{"compound": "H interstitial defect in a low-density amorphous InGaZnO4 network (4.75 g cm⁻³)", "system": "charge -1, with H bonded to Ga at 1.55 Å, and 2.55 Å from the nearest O", "method": "r2SCAN meta-GGA", "remark": "a learned potential made the glass; this method's wavenumbers just missed their lab check", "frequency of the highest harmonic H mode [cm⁻¹]": 1915, "Bader charge of H [e]": -0.37}